1. GaAl3As2Sb2 (P3m1, trigonal): PET-OMat-S (machine-learned potential) bulk modulus 53 GPa
2. Ag2ZnPbS4 (I-4): PET-OMat-S (machine-learned potential) bulk modulus 52 GPa
3. NiAu3Al8 (Pm-3m, cubic): DFT-PBEsol bulk modulus 117 GPa
4. In4SiGe3O14 (P1, triclinic): MACE-MPA-0+D3(BJ) (machine-learned potential) bulk modulus 120 GPa